Formula  Method  Remark  Result
I4/mmm SnF₄(001)/Pnma SrHfO₃(010)  r2SCAN+rVV10  -  ideal work of separation 0.673 J m⁻²; shortest interfacial contact distance 2.27 Å; interfacial dipole energy 1.41 eV
Fm-3m Al(100) on I4/mcm Nb5Si3(100), fit 2  r2SCAN+rVV10  -  ideal work of separation 3.47 J m⁻²; shortest interfacial contact distance 2.52 Å; contact potential V_c 0.304 eV
Pnma Ca₂GeO₄(010) with a Fm-3m Pd(100) overlayer  r2SCAN+rVV10 with HSE06 band edges  this method failed a lab check: a barrier's change between two metals on one substrate  E_c − E_F at the interface 1.96 eV; E_F − E_v at the interface 3.49 eV
P6₃/mmc Ti₂AlN(0001)/P6₃/mmc Mg(0001)  r2SCAN+rVV10  -  ideal work of separation 2.65 J m⁻²; shortest interfacial contact distance 2.78 Å; contact potential V_c 1.03 eV
R-3m LiPb(01-12) on I-42d AgAlS2(101)  r2SCAN+rVV10  -  shortest interfacial contact distance 2.38 Å; interfacial dipole energy -0.955 eV
F-43m InP(111)A/R3m InSe(0001), coincidence cell 2  r2SCAN+rVV10  -  ideal work of separation 0.384 J m⁻²; shortest interfacial contact distance 3.09 Å; interfacial dipole energy -0.0308 eV
Fm-3m Pd(110) on Pnnm Bi2O2S(021)  r2SCAN+rVV10  this method failed a lab check: work of separation  ideal work of separation 1.63 J m⁻²
R-3m B₆P(0001)/Pn-3m Cu₂O(111)  r2SCAN+rVV10  -  ideal work of separation 2.96 J m⁻²; shortest interfacial contact distance 1.44 Å; interfacial dipole energy 0.684 eV
film of I-42d CuGaSe₂(101) on F-43m InP(110)  r2SCAN+rVV10 with HSE06 band edges  -  valence band discontinuity ΔE_v (positive if higher in the film) 0.191 eV; conduction band discontinuity ΔE_c (positive if higher in the film) 0.173 eV
Im-3m V(110)/Fdd2 Y₃Ge₅(001)  r2SCAN+rVV10  -  ideal work of separation 3.40 J m⁻²; shortest interfacial contact distance 2.38 Å; contact potential V_c 0.583 eV
I4/mmm NbGa3(101) on Fm-3m Au(111)  r2SCAN+rVV10  -  ideal work of separation 2.75 J m⁻²; shortest interfacial contact distance 2.47 Å; contact potential V_c -0.734 eV
amorphous Hf₀.₆Tb₀.₄O₁.₈/4H-SiC heterojunction  r2SCAN meta-GGA  a learned potential made the glass  gate dielectric density 8.57 g/cm^3; high-frequency dielectric constant of the insulator 3.98